{"compound": "monoclinic KLa2RbTe4", "space_group": "C2/m", "system": "uniaxial strain ∥ [001]: +0.5%", "method": "DFT-PBE", "energy relative to the unstrained cell [meV/atom]": 0.105, "uniaxial stress, positive in tension [GPa]": 0.177}
{"compound": "trigonal CGeSi2", "space_group": "P3m1", "system": "+0.5% biaxial strain parallel to (0001)", "method": "PET-OMAD-S (machine-learned potential)", "energy relative to the unstrained cell [meV/atom]": 0.397, "mean in-plane stress, positive in tension [GPa]": 0.836}
{"compound": "2H-S2Sn", "system": "uniaxial strain ∥ [1-100]: -1.2%", "method": "PBE+D3", "energy relative to the unstrained cell [meV/atom]": 1.196, "uniaxial stress, positive in tension [GPa]": -1.370}
{"compound": "alpha-CsI3Sn", "space_group": "Pm-3m", "system": "uniaxial ε_[001] = +1.6%, ε_⊥ = 0", "method": "r2SCAN+SOC", "energy relative to the unstrained cell [meV/atom]": 1.512, "uniaxial stress, positive in tension [GPa]": 0.602}
{"compound": "hexagonal SZn", "space_group": "P6_3mc", "system": "+1% biaxial strain parallel to (0001)", "method": "SevenNet-l3i5 (machine-learned potential)", "energy relative to the unstrained cell [meV/atom]": 1.730, "mean in-plane stress, positive in tension [GPa]": 1.351}
{"compound": "La2ScAlO6", "space_group": "R-3", "system": "-0.5% uniaxial strain along [1-100]", "method": "DFT-PBE", "energy relative to the unstrained cell [meV/atom]": -0.589, "uniaxial stress, positive in tension [GPa]": -0.153}
{"compound": "monoclinic Pb6S5Se", "space_group": "C2/m", "system": "-1.5% biaxial strain parallel to (001)", "method": "DFT (r2SCAN)", "energy relative to the unstrained cell [meV/atom]": 3.843, "mean in-plane stress, positive in tension [GPa]": -1.504}
{"compound": "soda niter (NNaO3)", "system": "uniaxial strain ∥ [11-20]: +0.5%", "method": "DFT (r2SCAN)", "energy relative to the unstrained cell [meV/atom]": 0.014, "uniaxial stress, positive in tension [GPa]": 0.209}
{"compound": "ZnCd3S4", "space_group": "Cm", "system": "+2% uniaxial strain along [001]", "method": "PET-OMat-S (machine-learned potential)", "energy relative to the unstrained cell [meV/atom]": 1.701, "uniaxial stress, positive in tension [GPa]": 1.127}
{"compound": "orthorhombic Al3CuNiRu3", "space_group": "Amm2", "system": "+1% biaxial strain in (001), no Poisson relaxation", "method": "MACE-MPA-0 (machine-learned potential)", "energy relative to the unstrained cell [meV/atom]": 3.323, "mean in-plane stress, positive in tension [GPa]": 3.939}
{"compound": "cubic CdMg3O4", "space_group": "Pm-3m", "system": "-1% biaxial strain parallel to (001)", "method": "BLYP", "energy relative to the unstrained cell [meV/atom]": 1.794, "mean in-plane stress, positive in tension [GPa]": -2.550}
{"compound": "tetragonal GeSn", "space_group": "I-4m2", "system": "uniaxial strain ∥ [110]: -1%", "method": "DFT (LDA)", "remark": "doubtful: it includes the strain energy of another functional's geometry", "energy relative to the unstrained cell [meV/atom]": -0.466}
{"compound": "Hf2GeSiO8", "space_group": "I-4", "system": "+1.6% biaxial strain in the (001) plane, other dimensions held", "method": "SevenNet-l3i5 (machine-learned potential)", "energy relative to the unstrained cell [meV/atom]": 9.055, "mean in-plane stress, positive in tension [GPa]": 8.615}
{"compound": "NbAs", "space_group": "I41md", "system": "+2% biaxial strain in the (110) plane, other dimensions held", "method": "PW91", "energy relative to the unstrained cell [meV/atom]": 16.14, "mean in-plane stress, positive in tension [GPa]": 7.198}
{"compound": "zinc-blende AlAs", "space_group": "F-43m", "system": "+1.5% biaxial strain in the (001) plane", "method": "PET-OMat-S (machine-learned potential)", "energy relative to the unstrained cell [meV/atom]": 3.310, "mean in-plane stress, positive in tension [GPa]": 1.515}
{"compound": "orthorhombic Ba3O8SrZr2", "space_group": "Amm2", "system": "uniaxial strain ∥ [001]: +3%", "method": "DFT-PBE", "energy relative to the unstrained cell [meV/atom]": 6.753, "uniaxial stress, positive in tension [GPa]": 3.968}
{"compound": "monoclinic Ge3N8Si3", "space_group": "Pm", "system": "+0.75% biaxial strain parallel to (010)", "method": "MACE-MPA-0+D3(BJ) (machine-learned potential)", "energy relative to the unstrained cell [meV/atom]": 1.876, "mean in-plane stress, positive in tension [GPa]": 3.455}
{"compound": "rutile WO2", "space_group": "P42/mnm", "system": "+1.6% biaxial strain in the (001) plane", "method": "PET-MAD-S 1.6 (machine-learned potential)", "energy relative to the unstrained cell [meV/atom]": 11.75, "mean in-plane stress, positive in tension [GPa]": 10.53}
{"compound": "Pb3Si5", "space_group": "Pmm2", "system": "-1% uniaxial strain along [100]", "method": "MACE-MPA-0 (machine-learned potential)", "remark": "doubtful: it relaxed to a cell whose proportions differ from the given one's by over 8%", "energy relative to the unstrained cell [meV/atom]": 0.344, "uniaxial stress, positive in tension [GPa]": -0.407}
{"compound": "rhombohedral Mg2O5Zn3", "space_group": "R3m", "system": "-0.75% biaxial strain parallel to (11-20)", "method": "PET-MAD-S 1.6 (machine-learned potential)", "energy relative to the unstrained cell [meV/atom]": 0.974, "mean in-plane stress, positive in tension [GPa]": -1.727}
{"compound": "orthorhombic Pb3S2Se", "space_group": "Immm", "system": "uniaxial ε_[100] = +1.5%, ε_⊥ = 0", "method": "PET-MAD-S 1.6 (machine-learned potential)", "energy relative to the unstrained cell [meV/atom]": 1.640, "uniaxial stress, positive in tension [GPa]": 1.246}
{"compound": "tetragonal BaO6PbZr2", "space_group": "P4/mmm", "system": "uniaxial strain ∥ [100]: +2%", "method": "DFT (r2SCAN)", "energy relative to the unstrained cell [meV/atom]": 4.518, "uniaxial stress, positive in tension [GPa]": 5.034}
{"compound": "orthorhombic AlCdInO4", "space_group": "Imma", "system": "+4.5% biaxial strain in (001), no Poisson relaxation", "method": "MACE-MPA-0 (machine-learned potential)", "energy relative to the unstrained cell [meV/atom]": 42.15, "mean in-plane stress, positive in tension [GPa]": 10.91}
{"compound": "Fe4SnSi3", "space_group": "R3", "system": "+1% uniaxial strain along [0001], other dimensions held", "method": "SevenNet-0 (machine-learned potential)", "energy relative to the unstrained cell [meV/atom]": 0.913, "uniaxial stress, positive in tension [GPa]": 2.298}